Simulation summary

With r²SCAN, we obtain for Ba3CaMg8 (R3m) a states at the Fermi level of 0.99 per eV per atom.
Calculations on VFeGe (Ima2) with r²SCAN yield a states at the Fermi level of 0.62 per eV per atom.